Simulation summary

Formula, Symmetry, System, Functional, Result
ZrTi₃Mo₄Si₈, C2, -2.25% uniaxial strain along [100], PBEsol, longest distance from Mo to its first shell of neighbours 2.988 Å; mean transverse strain 0.896 %
TiMoCo, Ima2, -1.2% biaxial strain in the (100) plane, PBEsol, longest distance from Mo to its first shell of neighbours 3.090 Å; strain normal to the (100) plane 1.019 %
WMo2S6, Cm, +0.75% uniaxial strain along [010], PBE+D3(BJ), longest distance from Mo to its first shell of neighbours 2.407 Å; mean transverse strain -0.162 %
W₂MoO₉, Cmmm, -, PBEsol, longest distance from Mo to its first shell of neighbours 1.901 Å